DFT results

Task: estimate the HSE06 result for half-Heusler TiRhSb (space group F-43m).
Answer: computed electronic band gap 1.51 eV

Q: What does N12 give for ordered In0.25Ga0.25Al0.5N (space group P-42m) (under 10 GPa pressure)?
A: The computed electronic band gap is 2.41 eV.

Task: estimate the LDA result for wolframite indium niobate.
Answer: computed electronic band gap 3.38 eV

Q: What does HSE12+SOC give for Cs3F2Br (space group P-3m1)?
A: The computed electronic band gap is 5.62 eV.